First-principles data

With MACE-MPA-0 (machine-learned potential), we obtain for 4H-germanium (+4.5% shear deformation between [0001] and [11-20]) an energy relative to the unstrained cell of 5.838 meV/atom and a shear stress of 1.744 GPa.